According to r2SCAN shifted to the HSE06 gap with spin–orbit coupling, BaBiAtO6 (space group P312) has a threshold energy for direct absorption of 1 per micrometer of 2.97 eV, a computed onset energy in excess of the band gap E_g of 0.05 eV, a threshold energy for direct absorption of 10 per micrometer of 3.10 eV, an α_dir(589 nm) of 0.00 per μm and an ideal PCE at 0.5 μm absorber thickness (direct transitions only) of 4.8 %.